DFT results

With r2SCAN, we obtain for Cu₂AgRu [P3m1] a calculated band gap of 0.00 eV.
With r2SCAN, we obtain for half-Heusler hafnium nickel stannide (external pressure of 4 GPa) a calculated band gap of 0.50 eV. In the lab, HfNiSn (half-Heusler, F-43m) shows a band gap of 0.22 eV (approximate, undoped).